Computed values

bare CoSi2(111), ending in a Si-Co-Si trilayer, surface Co atom (bonded to H and 7 Si; 0.5 Å below the adsorbate-free surface's top heavy atom) beside reacted SiH3(NMe2) (split into C2H8NSi (on Co and Si) and H (on Co and Si)), coverage 0.91 per nm²
functional: r2SCAN ΔSCF on r2SCAN+rVV10 geometries
remark: its lab check passed, but had no case like this; its calibration, in a metal, may not carry over; other products may be lower
core-level Co 2p3/2 binding energy (from the Fermi level, calibrated to one measured line): 778.45 eV

bare (0001)-oriented cobalt surface, surface Co atom (bonded to 9 Co, and to Cl and Hf of the adsorbate; 0.1 Å above the adsorbate-free surface's top heavy atom; one of 2 alike) beside intact adsorbed HfCl4, adsorption density 1.19 nm⁻²
functional: PBEsol ΔSCF on r2SCAN+rVV10 geometries
remark: its lab check passed, but had no case like this; its calibration, in a metal, may not carry over; about the mean of a spin-split line
core-level Co 2p3/2 binding energy (from the Fermi level, calibrated to one measured line): 778.17 eV